hexagonal Nb$_{4}$AlC$_{2}$P (P-6m2) | HSE06 (remark: doubtful: it includes the strain energy of another functional's geometry) | formation energy -0.8 eV per atom
monoclinic Zr$_{2}$TiTe$_{6}$ (C2/m), 2D slab, 1L | PET-MAD-S 1.6 (machine-learned potential) (remark: doubtful: it includes the strain energy of another functional's geometry) | formation energy -1.0 eV per atom